Relaxed structures from a DFT study of Hf at the coincidence interface of Mo(110) with Al-terminated α-Al2O3(0001)

They can include metastable forms and reference structures, such as a clean host or a free molecule. Learned potentials proposed many of the starting structures, and made any amorphous part.

A periodic cell (Al32HfMo69O48), relaxed in r2SCAN with the first 27 atoms held:
150
Lattice="6.3667 5.1451 0 -5.4572 7.7176 0 0.1768 0.0924 24.0714" pbc="T T T"
O 5.239 6.445 20.442
O 1.099 3.025 20.467
O 3.167 4.872 20.519
O 0.704 5.77 20.513
O -1.648 6.896 20.548
O 0.429 8.667 20.546
O -2.083 9.647 20.523
O 0.149 11.355 20.457
O -1.373 4.248 20.568
O 2.981 7.551 20.59
O -4.165 8.044 20.561
O 2.474 10.257 20.609
Al -0.515 2.808 21.089
Al 4.003 3.462 21.083
Al -3.272 6.664 21.111
Al 1.34 7.282 21.09
Mo -1.256 5.036 23.339
Mo 3.264 7.663 23.337
Mo 2.335 2.534 23.378
Mo 1.412 5.126 23.393
Mo -4.881 7.73 23.399
Mo 2.358 10.253 23.37
Mo 4.191 5.142 23.454
Mo -2.11 7.685 23.47
Mo -0.348 10.283 23.501
Mo 0.545 7.733 23.584
Mo -0.367 2.527 23.663
Mo 1.318 1.159 1.514
Mo 3.093 3.745 1.481
Mo -2.367 3.76 1.496
Mo 0.397 3.772 1.539
Mo -3.242 6.316 1.474
Mo -0.533 6.307 1.528
Mo 2.204 6.328 1.499
Mo -1.45 8.916 1.542
Mo 1.322 8.896 1.534
Mo 0.403 11.466 1.489
Mo 4.899 6.294 1.566
Mo -1.435 5.037 3.74
Mo 1.304 5.035 3.746
Mo 4.03 5.034 3.745
Mo -5.062 7.608 3.749
Mo -0.521 10.188 3.744
Mo 2.21 10.189 3.746
Mo -0.513 2.467 3.753
Mo 2.21 2.466 3.757
Mo -2.336 7.61 3.757
Mo 0.394 7.609 3.75
Mo 3.115 7.619 3.76
Mo 1.306 1.191 5.976
Mo -2.326 3.759 5.969
Mo 0.395 3.767 5.971
Mo 3.139 3.764 5.985
Mo -3.233 6.334 5.967
Mo -0.499 6.338 5.979
Mo 2.22 6.33 5.968
Mo 4.939 6.328 5.977
Mo -1.419 8.905 5.967
Mo 1.302 8.904 5.985
Mo 0.408 11.467 5.976
Mo -0.505 2.489 8.18
Mo 2.242 2.473 8.157
Mo -1.411 5.064 8.19
Mo 1.338 5.057 8.225
Mo 4.055 5.051 8.174
Mo -5.079 7.61 8.178
Mo -2.323 7.618 8.185
Mo 0.412 7.636 8.157
Mo 3.138 7.62 8.212
Mo -0.505 10.183 8.231
Mo 2.229 10.182 8.19
Mo 1.25 1.196 10.333
Mo -2.296 3.794 10.397
Mo 0.472 3.81 10.398
Mo -3.206 6.382 10.41
Mo -0.497 6.404 10.419
Mo 2.217 6.389 10.363
Mo -1.401 8.854 10.445
Mo 0.573 11.502 10.401
Mo 4.936 6.332 10.474
Mo 1.347 8.913 10.493
Hf 3.249 3.76 10.612
Mo -0.483 2.607 12.376
Mo -1.395 5.072 12.391
Mo 2.362 10.324 12.441
Mo 2.068 1.886 12.451
Al 2.955 7.663 12.851
Al 6.03 5.067 13.138
Al 1.63 4.647 13.196
Al -0.957 8.472 13.287
O 0.425 1.538 13.948
O 2.283 6.207 13.879
O 4.403 7.611 13.941
O 1.905 8.784 13.924
O -0.019 4.35 13.957
O -0.247 7.015 14.009
O -2.656 8.358 14.023
O 1.605 11.564 13.971
O 2.425 3.247 14.064
O 4.551 4.969 14.054
O -2.33 5.57 14.072
O -0.412 9.942 14.102
Al 4.053 3.485 14.934
Al -3.267 6.812 14.961
Al 1.256 7.355 14.965
Al -0.586 2.877 15.073
Al 3.767 6.184 15.244
Al -0.865 5.675 15.298
Al 0.999 10.099 15.284
Al 1.93 1.785 15.371
O 3.171 4.677 16.145
O 0.74 5.944 16.143
O -4.109 7.934 16.146
O 0.875 3.042 16.199
O -1.38 4.08 16.169
O 5.285 6.619 16.185
O -1.848 6.937 16.226
O 2.735 7.514 16.157
O 0.482 8.525 16.193
O -1.983 9.839 16.224
O 2.55 10.484 16.182
O 0.007 11.393 16.215
Al 3.399 9.076 17.045
Al 1.606 4.59 17.057
Al 6.138 5.214 17.056
Al -1.123 8.445 17.094
Al -0.457 2.835 17.632
Al 4.091 3.467 17.561
Al -3.192 6.679 17.59
Al 1.357 7.341 17.569
O 0.405 1.419 18.343
O 4.753 5.02 18.331
O 2.472 3.376 18.357
O 0.211 4.391 18.35
O -2.347 5.296 18.402
O 2.216 5.954 18.361
O -0.259 7.212 18.384
O 4.286 7.885 18.382
O -2.529 8.226 18.381
O 2.038 8.87 18.382
O -0.523 9.773 18.374
O 1.568 11.714 18.385
Al 1.909 1.761 19.397
Al -0.795 5.645 19.413
Al 3.758 6.282 19.384
Al 1.001 10.11 19.413
Al 1.65 4.523 19.631
Al 6.165 5.148 19.637
Al -1.104 8.385 19.678
Al 3.471 9.05 19.676

A slab (Al32HfMo69O48), relaxed in r2SCAN with the first 27 atoms held:
150
Lattice="6.3667 5.1451 0 -5.4572 7.7176 0 0 0 35.6" pbc="T T F"
O 1.099 3.025 13.116
O 5.239 6.445 13.091
O 0.149 11.355 13.106
O -1.373 4.248 13.217
O 3.167 4.872 13.168
O 0.704 5.77 13.162
O -1.648 6.896 13.197
O 2.981 7.551 13.239
O -4.165 8.044 13.21
O 0.429 8.667 13.195
O -2.083 9.647 13.171
O 2.474 10.257 13.258
Al -0.515 2.808 13.738
Al 4.003 3.462 13.732
Al 1.34 7.282 13.739
Al -3.272 6.664 13.76
Mo 2.335 2.534 16.026
Mo -1.256 5.036 15.988
Mo 1.412 5.126 16.042
Mo -4.881 7.73 16.048
Mo 3.264 7.663 15.986
Mo 2.358 10.253 16.019
Mo 4.191 5.142 16.103
Mo -2.11 7.685 16.119
Mo 0.545 7.733 16.233
Mo -0.348 10.283 16.15
Mo -0.367 2.527 16.312
Al 1.685 4.624 6.51
Al 6.235 5.264 6.5
Al -1.048 8.481 6.503
Al 3.499 9.127 6.514
O 2.569 3.195 6.647
O 0.497 1.675 6.664
O 0.028 4.401 6.686
O 4.578 5.043 6.675
O -2.232 5.535 6.676
O 2.314 6.182 6.669
O -0.163 7.057 6.665
O 4.385 7.702 6.652
O -2.702 8.254 6.683
O 1.845 8.9 6.693
O -0.41 10.033 6.669
O 1.659 11.554 6.659
Al 4.071 3.539 7.548
Al -0.478 2.895 7.553
Al -3.207 6.753 7.563
Al 1.34 7.396 7.566
Al 1.954 1.799 7.814
Al -0.776 5.657 7.825
Al 3.773 6.303 7.813
Al 1.044 10.157 7.826
O 0.932 3.061 8.835
O -1.36 4.055 8.81
O 3.187 4.698 8.788
O 0.764 5.972 8.831
O 5.309 6.617 8.82
O -4.088 7.907 8.801
O 0.462 8.551 8.822
O -1.966 9.823 8.826
O 2.582 10.465 8.842
O 0.022 11.415 8.839
O -1.8 6.913 8.855
O 2.75 7.563 8.853
Al 1.613 4.588 9.694
Al 6.155 5.235 9.693
Al -1.126 8.442 9.715
Al 3.43 9.085 9.72
Al -0.458 2.836 10.157
Al 4.092 3.468 10.153
Al -3.196 6.686 10.169
Al 1.35 7.338 10.168
O 0.399 1.43 10.992
O 2.493 3.373 11.015
O 0.218 4.382 11.002
O 4.761 5.015 10.982
O 2.218 5.961 11.027
O -0.249 7.217 11.05
O 4.309 7.89 11.043
O -2.524 8.224 11.027
O -0.529 9.782 11.023
O 1.581 11.709 11.044
O -2.349 5.307 11.06
O 2.038 8.868 11.052
Al 1.915 1.779 11.99
Al -0.788 5.644 12.014
Al 3.77 6.29 11.988
Al 1.005 10.122 12.015
Al 1.652 4.528 12.254
Al 6.171 5.154 12.259
Al -1.102 8.386 12.297
Al 3.473 9.05 12.307
Mo 1.485 1.243 18.241
Mo -2.204 3.848 18.221
Mo 3.26 3.834 18.206
Mo -3.075 6.404 18.198
Mo 2.371 6.412 18.224
Mo 0.567 11.55 18.219
Mo 0.565 3.856 18.261
Mo -0.367 6.393 18.252
Mo 5.072 6.385 18.288
Mo -1.284 9.002 18.267
Mo 1.49 8.98 18.256
Mo -0.363 2.549 20.476
Mo 2.369 2.549 20.488
Mo -1.272 5.123 20.466
Mo 1.461 5.12 20.479
Mo 4.184 5.116 20.476
Mo -4.899 7.691 20.476
Mo -2.177 7.691 20.482
Mo 0.553 7.695 20.483
Mo 3.276 7.699 20.489
Mo -0.362 10.272 20.462
Mo 2.369 10.271 20.48
Mo 1.451 1.26 22.695
Mo -2.182 3.826 22.707
Mo 0.55 3.846 22.709
Mo 3.293 3.836 22.705
Mo -3.083 6.408 22.696
Mo -0.358 6.416 22.703
Mo 2.367 6.407 22.7
Mo 5.099 6.4 22.704
Mo -1.274 8.984 22.718
Mo 1.444 8.985 22.709
Mo 0.553 11.549 22.716
Mo -0.356 2.54 24.911
Mo 2.359 2.546 24.934
Mo -1.275 5.133 24.91
Mo 1.469 5.13 24.922
Mo 4.155 5.137 24.941
Mo -4.913 7.671 24.924
Mo -2.175 7.719 24.925
Mo 0.58 7.68 24.942
Mo 3.268 7.688 24.924
Mo -0.361 10.269 24.948
Mo 2.376 10.272 24.931
Mo -2.175 3.804 27.137
Mo 3.279 3.764 27.139
Mo 0.545 3.87 27.137
Mo -0.449 6.393 27.113
Mo 5.185 6.427 27.114
Mo -1.282 8.973 27.128
Mo 1.456 9.053 27.14
Mo 0.559 11.562 27.123
Mo 1.484 1.257 27.184
Mo -3.114 6.415 27.183
Hf 2.368 6.41 27.438
Mo -0.315 2.626 29.094
Mo 2.215 2.623 29.061
Mo -1.315 5.049 29.094
Mo 2.519 10.196 29.059

A slab (Al32HfMo69O48), relaxed in r2SCAN with the first 27 atoms held:
150
Lattice="6.3667 5.1451 0 -5.4572 7.7176 0 0 0 35.6" pbc="T T F"
O 1.099 3.025 13.116
O 5.239 6.445 13.091
O 0.149 11.355 13.106
O -1.373 4.248 13.217
O 3.167 4.872 13.168
O 0.704 5.77 13.162
O -1.648 6.896 13.197
O 2.981 7.551 13.239
O -4.165 8.044 13.21
O 0.429 8.667 13.195
O -2.083 9.647 13.171
O 2.474 10.257 13.258
Al -0.515 2.808 13.738
Al 4.003 3.462 13.732
Al 1.34 7.282 13.739
Al -3.272 6.664 13.76
Mo 2.335 2.534 16.026
Mo -1.256 5.036 15.988
Mo 1.412 5.126 16.042
Mo -4.881 7.73 16.048
Mo 3.264 7.663 15.986
Mo 2.358 10.253 16.019
Mo 4.191 5.142 16.103
Mo -2.11 7.685 16.119
Mo 0.545 7.733 16.233
Mo -0.348 10.283 16.15
Mo -0.367 2.527 16.312
Al 1.685 4.623 6.511
Al 6.235 5.263 6.501
Al -1.047 8.48 6.505
Al 3.499 9.126 6.515
O 2.569 3.195 6.648
O 0.498 1.674 6.665
O 0.028 4.4 6.688
O 4.579 5.042 6.677
O -2.232 5.534 6.678
O 2.315 6.18 6.671
O -0.163 7.056 6.666
O 4.385 7.701 6.654
O -2.701 8.253 6.685
O 1.845 8.899 6.695
O -0.41 10.032 6.671
O 1.66 11.553 6.66
Al 4.072 3.538 7.549
Al -0.478 2.893 7.555
Al -3.206 6.752 7.564
Al 1.34 7.395 7.567
Al 1.955 1.798 7.816
Al -0.775 5.656 7.827
Al 3.773 6.302 7.815
Al 1.045 10.157 7.828
O 0.933 3.06 8.836
O -1.359 4.054 8.813
O 3.188 4.697 8.79
O 0.765 5.971 8.833
O 5.31 6.617 8.821
O -4.087 7.906 8.803
O 0.462 8.55 8.824
O -1.965 9.823 8.827
O 2.583 10.464 8.844
O 0.023 11.415 8.84
O -1.8 6.912 8.857
O 2.751 7.562 8.854
Al 1.613 4.587 9.695
Al 6.155 5.234 9.694
Al -1.126 8.442 9.716
Al 3.43 9.084 9.722
Al -0.458 2.836 10.158
Al 4.092 3.468 10.154
Al -3.196 6.685 10.17
Al 1.35 7.337 10.169
O 0.399 1.429 10.993
O 2.493 3.373 11.016
O 0.218 4.381 11.003
O 4.762 5.015 10.982
O 2.219 5.96 11.028
O 4.309 7.889 11.044
O -2.524 8.224 11.028
O -0.528 9.782 11.024
O 1.581 11.708 11.045
O -2.349 5.306 11.061
O -0.249 7.217 11.05
O 2.038 8.868 11.053
Al 1.915 1.78 11.99
Al -0.787 5.644 12.015
Al 3.771 6.29 11.988
Al 1.005 10.122 12.015
Al 1.652 4.528 12.255
Al 6.171 5.154 12.26
Al -1.102 8.386 12.298
Al 3.473 9.05 12.308
Mo 1.487 1.244 18.242
Mo -2.204 3.847 18.223
Mo 3.262 3.834 18.205
Mo -3.076 6.402 18.2
Mo 2.372 6.411 18.222
Mo 0.569 11.551 18.218
Mo 0.563 3.858 18.265
Mo -0.366 6.395 18.252
Mo 5.073 6.386 18.287
Mo -1.286 9.002 18.264
Mo 1.489 8.98 18.256
Mo -0.359 2.549 20.473
Mo 2.367 2.546 20.485
Mo -1.277 5.121 20.474
Mo 1.459 5.12 20.473
Mo 4.186 5.116 20.474
Mo -4.898 7.691 20.479
Mo -2.177 7.69 20.489
Mo 0.55 7.693 20.475
Mo 3.277 7.702 20.487
Mo -0.36 10.269 20.468
Mo 2.37 10.274 20.481
Mo 1.451 1.254 22.699
Mo -2.175 3.836 22.688
Mo 0.553 3.84 22.704
Mo 3.291 3.834 22.697
Mo -3.093 6.407 22.708
Mo -0.365 6.414 22.711
Mo 2.356 6.413 22.698
Mo 5.097 6.401 22.706
Mo -1.272 8.977 22.719
Mo 1.449 8.99 22.725
Mo 0.555 11.55 22.713
Mo -0.359 2.548 24.903
Mo 2.372 2.552 24.921
Mo 1.465 5.127 24.907
Mo 4.175 5.127 24.884
Mo -1.273 5.158 24.932
Mo 0.54 7.699 24.942
Mo 3.265 7.682 24.905
Mo 2.378 10.256 24.946
Mo -4.913 7.657 24.959
Mo -2.176 7.706 24.959
Mo -0.365 10.274 24.96
Mo 1.435 1.305 27.127
Mo -2.139 3.804 27.084
Mo 3.265 3.83 27.128
Mo 2.363 6.424 27.096
Mo 5.075 6.418 27.146
Mo 0.459 11.544 27.086
Mo 0.605 3.865 27.172
Mo -0.308 6.397 27.173
Mo -1.271 8.922 27.171
Mo 1.429 8.993 27.159
Hf -3.113 6.413 27.458
Mo 2.37 2.436 29.003
Mo 3.17 8.004 29.011
Mo -0.286 2.565 29.131
Mo -1.27 4.777 29.182

A slab (Al32Mo70O48), relaxed in r2SCAN with the first 27 atoms held:
150
Lattice="6.3667 5.1451 0 -5.4572 7.7176 0 0 0 35.6" pbc="T T F"
O 1.099 3.025 13.116
O 5.239 6.445 13.091
O 0.149 11.355 13.106
O -1.373 4.248 13.217
O 3.167 4.872 13.168
O 0.704 5.77 13.162
O -1.648 6.896 13.197
O 2.981 7.551 13.239
O -4.165 8.044 13.21
O 0.429 8.667 13.195
O -2.083 9.647 13.171
O 2.474 10.257 13.258
Al -0.515 2.808 13.738
Al 4.003 3.462 13.732
Al 1.34 7.282 13.739
Al -3.272 6.664 13.76
Mo 2.335 2.534 16.026
Mo -1.256 5.036 15.988
Mo 1.412 5.126 16.042
Mo -4.881 7.73 16.048
Mo 3.264 7.663 15.986
Mo 2.358 10.253 16.019
Mo 4.191 5.142 16.103
Mo -2.11 7.685 16.119
Mo 0.545 7.733 16.233
Mo -0.348 10.283 16.15
Mo -0.367 2.527 16.312
Al 1.684 4.624 6.51
Al 6.234 5.263 6.5
Al -1.048 8.481 6.503
Al 3.498 9.127 6.513
O 2.569 3.195 6.646
O 0.497 1.675 6.663
O 0.028 4.401 6.686
O 4.578 5.042 6.675
O -2.232 5.535 6.676
O 2.314 6.181 6.668
O -0.164 7.057 6.665
O 4.385 7.702 6.652
O -2.702 8.254 6.683
O 1.844 8.899 6.693
O -0.41 10.033 6.669
O 1.659 11.553 6.659
Al 4.071 3.538 7.547
Al -0.479 2.894 7.553
Al -3.207 6.753 7.562
Al 1.34 7.395 7.565
Al 1.954 1.799 7.813
Al -0.776 5.657 7.825
Al 3.773 6.303 7.813
Al 1.044 10.157 7.826
O 0.932 3.06 8.834
O -1.36 4.055 8.811
O 3.187 4.698 8.788
O 0.764 5.971 8.831
O 5.309 6.617 8.82
O -4.088 7.906 8.801
O 0.462 8.551 8.822
O -1.966 9.823 8.825
O 2.582 10.464 8.842
O 0.022 11.415 8.839
O -1.801 6.913 8.855
O 2.75 7.563 8.852
Al 1.613 4.588 9.694
Al 6.154 5.235 9.693
Al -1.127 8.442 9.714
Al 3.429 9.085 9.72
Al -0.458 2.836 10.157
Al 4.092 3.468 10.152
Al -3.196 6.686 10.169
Al 1.35 7.338 10.168
O 0.399 1.43 10.992
O 2.493 3.373 11.015
O 0.218 4.381 11.002
O 4.761 5.015 10.982
O 2.218 5.961 11.027
O -0.249 7.217 11.049
O 4.309 7.889 11.043
O -2.524 8.224 11.027
O -0.529 9.782 11.023
O 1.581 11.708 11.044
O -2.35 5.307 11.06
O 2.038 8.868 11.052
Al 1.914 1.779 11.99
Al -0.788 5.644 12.014
Al 3.77 6.29 11.987
Al 1.005 10.122 12.015
Al 1.652 4.528 12.254
Al 6.171 5.154 12.259
Al -1.102 8.386 12.297
Al 3.473 9.05 12.307
Mo 1.489 1.246 18.242
Mo -2.203 3.846 18.222
Mo 3.263 3.835 18.206
Mo -3.074 6.403 18.201
Mo 2.373 6.411 18.223
Mo 0.571 11.553 18.216
Mo 0.564 3.858 18.265
Mo -0.366 6.394 18.251
Mo 5.075 6.386 18.287
Mo -1.282 9.004 18.266
Mo 1.489 8.98 18.257
Mo -0.357 2.549 20.476
Mo 2.368 2.547 20.483
Mo -1.272 5.123 20.473
Mo 1.463 5.12 20.476
Mo 4.188 5.117 20.477
Mo -4.897 7.691 20.478
Mo -2.174 7.691 20.483
Mo 0.558 7.696 20.477
Mo 3.281 7.702 20.483
Mo -0.362 10.269 20.471
Mo 2.373 10.275 20.477
Mo 1.461 1.258 22.705
Mo -2.172 3.836 22.691
Mo 0.564 3.837 22.705
Mo 3.297 3.837 22.707
Mo -3.091 6.411 22.705
Mo -0.366 6.416 22.709
Mo 2.363 6.41 22.705
Mo 5.1 6.402 22.706
Mo -1.269 8.986 22.715
Mo 1.45 8.987 22.716
Mo 0.562 11.553 22.711
Mo -0.345 2.542 24.925
Mo 2.367 2.549 24.947
Mo 1.465 5.13 24.915
Mo 4.189 5.116 24.901
Mo -1.248 5.15 24.894
Mo -4.927 7.672 24.939
Mo 0.55 7.713 24.94
Mo 3.27 7.678 24.907
Mo 2.379 10.272 24.94
Mo -2.179 7.704 24.965
Mo -0.359 10.269 24.968
Mo -2.183 3.849 27.05
Mo 3.25 3.824 27.14
Mo -0.363 6.419 27.143
Mo 2.373 6.421 27.1
Mo 0.574 11.549 27.084
Mo 1.479 1.239 27.186
Mo 0.553 3.89 27.192
Mo -3.08 6.4 27.169
Mo 5.105 6.417 27.161
Mo -1.26 8.95 27.172
Mo 1.434 8.958 27.167
Mo 2.298 2.53 29.023
Mo 3.285 7.963 29.039
Mo -0.341 2.607 29.126
Mo -1.458 4.921 29.099

A slab (Al32HfMo69O48), relaxed in r2SCAN with the first 27 atoms held:
150
Lattice="6.3667 5.1451 0 -5.4572 7.7176 0 0 0 35.6" pbc="T T F"
O 1.099 3.025 13.116
O 5.239 6.445 13.091
O 0.149 11.355 13.106
O -1.373 4.248 13.217
O 3.167 4.872 13.168
O 0.704 5.77 13.162
O -1.648 6.896 13.197
O 2.981 7.551 13.239
O -4.165 8.044 13.21
O 0.429 8.667 13.195
O -2.083 9.647 13.171
O 2.474 10.257 13.258
Al -0.515 2.808 13.738
Al 4.003 3.462 13.732
Al 1.34 7.282 13.739
Al -3.272 6.664 13.76
Mo 2.335 2.534 16.026
Mo -1.256 5.036 15.988
Mo 1.412 5.126 16.042
Mo -4.881 7.73 16.048
Mo 3.264 7.663 15.986
Mo 2.358 10.253 16.019
Mo 4.191 5.142 16.103
Mo -2.11 7.685 16.119
Mo 0.545 7.733 16.233
Mo -0.348 10.283 16.15
Mo -0.367 2.527 16.312
Al 1.685 4.624 6.51
Al 6.235 5.263 6.5
Al -1.048 8.481 6.504
Al 3.499 9.127 6.514
O 2.569 3.195 6.646
O 0.497 1.675 6.664
O 0.028 4.401 6.686
O 4.578 5.042 6.676
O -2.232 5.535 6.676
O 2.314 6.181 6.669
O -0.164 7.057 6.665
O 4.385 7.702 6.652
O -2.702 8.254 6.683
O 1.844 8.899 6.694
O -0.41 10.033 6.669
O 1.659 11.553 6.659
Al 4.071 3.538 7.548
Al -0.478 2.894 7.553
Al -3.207 6.753 7.563
Al 1.34 7.395 7.566
Al 1.954 1.799 7.814
Al -0.776 5.657 7.825
Al 3.773 6.303 7.813
Al 1.044 10.157 7.826
O 0.932 3.06 8.835
O -1.36 4.055 8.811
O 3.187 4.698 8.788
O 0.764 5.971 8.831
O 5.309 6.617 8.82
O -4.088 7.906 8.801
O 0.462 8.55 8.822
O -1.965 9.823 8.826
O 2.582 10.464 8.843
O 0.022 11.415 8.839
O -1.8 6.913 8.856
O 2.75 7.563 8.853
Al 1.613 4.587 9.694
Al 6.154 5.235 9.693
Al -1.126 8.442 9.715
Al 3.43 9.084 9.721
Al -0.458 2.836 10.157
Al 4.092 3.468 10.153
Al -3.196 6.685 10.169
Al 1.35 7.338 10.168
O 0.399 1.43 10.992
O 2.493 3.373 11.015
O 0.218 4.381 11.002
O 4.761 5.015 10.982
O 2.218 5.961 11.027
O -0.249 7.217 11.05
O 4.309 7.889 11.043
O -2.524 8.224 11.027
O -0.529 9.782 11.023
O 1.581 11.708 11.044
O -2.349 5.306 11.06
O 2.038 8.868 11.052
Al 1.915 1.78 11.989
Al -0.788 5.644 12.015
Al 3.77 6.29 11.987
Al 1.005 10.122 12.015
Al 1.652 4.528 12.254
Al 6.171 5.154 12.259
Al -1.102 8.386 12.297
Al 3.473 9.05 12.308
Mo 1.486 1.242 18.243
Mo -2.2 3.846 18.222
Mo 3.261 3.83 18.206
Mo -3.073 6.403 18.198
Mo 2.373 6.411 18.225
Mo 0.568 11.549 18.216
Mo 0.565 3.856 18.264
Mo -0.364 6.394 18.252
Mo 5.073 6.382 18.286
Mo -1.282 9.001 18.266
Mo 1.493 8.982 18.256
Mo -0.354 2.548 20.474
Mo 2.377 2.548 20.483
Mo -1.274 5.121 20.469
Mo 1.466 5.116 20.473
Mo 4.194 5.115 20.479
Mo -4.89 7.691 20.477
Mo -2.172 7.689 20.49
Mo 0.553 7.69 20.483
Mo 3.28 7.696 20.483
Mo -0.356 10.268 20.469
Mo 2.368 10.269 20.475
Mo 1.451 1.256 22.702
Mo -2.173 3.831 22.694
Mo 0.561 3.834 22.703
Mo 3.293 3.831 22.705
Mo -3.076 6.415 22.708
Mo -0.341 6.413 22.7
Mo 2.373 6.403 22.7
Mo 5.102 6.395 22.7
Mo -1.277 8.984 22.717
Mo 1.458 8.981 22.713
Mo 0.563 11.542 22.723
Mo -0.35 2.548 24.918
Mo -1.271 5.111 24.903
Mo 1.491 5.129 24.915
Mo 4.195 5.118 24.911
Mo -4.91 7.686 24.927
Mo -2.168 7.707 24.916
Mo 0.536 7.713 24.929
Mo 3.281 7.659 24.925
Mo 2.386 10.253 24.93
Mo 2.389 2.542 24.976
Mo -0.352 10.28 24.964
Mo -0.343 6.317 27.088
Mo -3.087 6.443 27.145
Mo 2.385 6.403 27.086
Mo 5.128 6.423 27.112
Mo 1.586 9 27.144
Mo 0.534 11.533 27.109
Mo 1.434 1.255 27.218
Mo -2.187 3.814 27.164
Mo 0.542 3.866 27.154
Mo 3.223 3.875 27.177
Hf -1.223 8.968 27.424
Mo -0.355 2.627 29.108
Mo 2.109 2.616 29.119
Mo -1.321 5.11 29.09
Mo 2.548 10.314 29.057

A slab (Al32HfMo69O48), relaxed in r2SCAN with the first 27 atoms held:
150
Lattice="6.3667 5.1451 0 -5.4572 7.7176 0 0 0 35.6" pbc="T T F"
O 1.099 3.025 13.116
O 5.239 6.445 13.091
O 0.149 11.355 13.106
O -1.373 4.248 13.217
O 3.167 4.872 13.168
O 0.704 5.77 13.162
O -1.648 6.896 13.197
O 2.981 7.551 13.239
O -4.165 8.044 13.21
O 0.429 8.667 13.195
O -2.083 9.647 13.171
O 2.474 10.257 13.258
Al -0.515 2.808 13.738
Al 4.003 3.462 13.732
Al 1.34 7.282 13.739
Al -3.272 6.664 13.76
Mo 2.335 2.534 16.026
Mo -1.256 5.036 15.988
Mo 1.412 5.126 16.042
Mo -4.881 7.73 16.048
Mo 3.264 7.663 15.986
Mo 2.358 10.253 16.019
Mo 4.191 5.142 16.103
Mo -2.11 7.685 16.119
Mo 0.545 7.733 16.233
Mo -0.348 10.283 16.15
Mo -0.367 2.527 16.312
Al 1.684 4.624 6.51
Al 6.235 5.263 6.5
Al -1.047 8.481 6.503
Al 3.499 9.127 6.513
O 2.569 3.195 6.646
O 0.497 1.675 6.664
O 0.028 4.401 6.686
O 4.578 5.042 6.675
O -2.232 5.535 6.676
O 2.314 6.181 6.669
O -0.164 7.057 6.665
O 4.385 7.702 6.652
O -2.702 8.254 6.683
O 1.844 8.899 6.693
O -0.41 10.032 6.669
O 1.659 11.553 6.659
Al 4.071 3.538 7.548
Al -0.478 2.894 7.553
Al -3.207 6.753 7.563
Al 1.34 7.395 7.566
Al 1.954 1.799 7.814
Al -0.776 5.657 7.825
Al 3.773 6.303 7.813
Al 1.044 10.157 7.826
O 0.932 3.06 8.835
O -1.36 4.055 8.811
O 3.187 4.698 8.788
O 0.764 5.971 8.831
O 5.309 6.617 8.82
O -4.088 7.906 8.801
O 0.462 8.551 8.822
O -1.965 9.823 8.826
O 2.582 10.464 8.842
O 0.022 11.415 8.839
O -1.801 6.913 8.855
O 2.75 7.563 8.852
Al 1.613 4.587 9.694
Al 6.155 5.235 9.693
Al -1.127 8.442 9.715
Al 3.429 9.084 9.72
Al -0.458 2.836 10.157
Al 4.092 3.468 10.152
Al -3.196 6.685 10.169
Al 1.35 7.338 10.168
O 0.399 1.43 10.992
O 2.493 3.373 11.015
O 0.218 4.381 11.002
O 4.761 5.015 10.982
O 2.218 5.961 11.027
O -0.249 7.217 11.05
O 4.309 7.889 11.043
O -2.524 8.224 11.027
O -0.529 9.782 11.023
O 1.581 11.708 11.044
O -2.349 5.306 11.06
O 2.038 8.868 11.052
Al 1.915 1.78 11.989
Al -0.788 5.644 12.014
Al 3.771 6.29 11.987
Al 1.005 10.122 12.015
Al 1.652 4.528 12.254
Al 6.171 5.154 12.259
Al -1.102 8.386 12.297
Al 3.473 9.05 12.308
Mo 1.486 1.244 18.24
Mo -2.203 3.845 18.224
Mo 3.26 3.831 18.206
Mo -3.074 6.403 18.202
Mo 2.371 6.41 18.224
Mo 0.569 11.551 18.217
Mo 0.563 3.855 18.265
Mo -0.365 6.393 18.251
Mo 5.071 6.383 18.287
Mo -1.283 9.001 18.267
Mo 1.49 8.98 18.257
Mo -0.355 2.548 20.477
Mo 2.369 2.546 20.483
Mo -1.275 5.12 20.471
Mo 1.46 5.118 20.474
Mo 4.187 5.117 20.476
Mo -4.9 7.69 20.48
Mo -2.178 7.686 20.481
Mo 0.554 7.693 20.481
Mo 3.277 7.7 20.487
Mo -0.362 10.267 20.468
Mo 2.369 10.271 20.476
Mo 1.455 1.255 22.707
Mo -2.176 3.827 22.699
Mo 0.55 3.838 22.705
Mo 3.287 3.838 22.705
Mo -3.083 6.407 22.708
Mo -0.361 6.41 22.706
Mo 2.366 6.407 22.704
Mo 5.093 6.401 22.704
Mo -1.274 8.987 22.713
Mo 1.45 8.984 22.719
Mo 0.561 11.547 22.708
Mo 2.365 2.547 24.935
Mo -0.358 2.553 24.935
Mo -1.265 5.121 24.93
Mo 1.478 5.145 24.937
Mo 4.191 5.117 24.907
Mo -4.931 7.679 24.928
Mo 0.547 7.7 24.917
Mo 3.276 7.67 24.943
Mo 2.385 10.265 24.923
Mo -2.178 7.695 24.957
Mo -0.378 10.27 24.95
Mo 3.26 3.827 27.149
Mo -0.384 6.392 27.129
Mo 2.38 6.416 27.087
Mo 5.132 6.422 27.125
Mo 1.435 8.947 27.08
Mo -1.291 8.969 27.149
Mo 0.582 11.552 27.103
Mo 1.484 1.249 27.183
Mo 0.582 3.848 27.163
Mo -2.191 3.853 27.207
Mo -3.109 6.418 27.163
Mo 2.26 2.546 29.051
Mo -0.305 2.611 29.083
Mo -1.253 5.074 29.087
Hf 2.386 10.046 29.241
